| formula | symmetry | theory | strongest infrared line wavenumber [cm⁻¹] | absolute infrared intensity of the most intense band [km/mol] | sum of IR intensities [km/mol] | maximum polar LO phonon wavenumber [cm⁻¹] |
|---|---|---|---|---|---|---|
| tetragonal F6FeMg2 | P4_2/mnm | r²SCAN+U and HSE06 | 460 | 848 | 2352 | 600 |